First-principles data

metallic silver (Ag) (space group Fm$\bar{3}$m), W in solid solution
functional: PBEsol on r²SCAN geometries
remark: the same calculation in r2SCAN missed its lab check on differences between solutes
equilibrium activation energy of diffusion by vacancies, from its most stable site: 2.40 eV

Nb (space group Im-3m), dissolved Rh
functional: r2SCAN
remark: this method missed its lab check on differences between solutes
equilibrium activation energy of diffusion by vacancies, from its most stable site: 4.17 eV

Os (space group P63/mmc), dissolved Ag
functional: PBEsol on r²SCAN geometries
remark: the same calculation in r2SCAN missed its lab check on differences between solutes
equilibrium activation energy of diffusion by vacancies, from its most stable site: 6.16 eV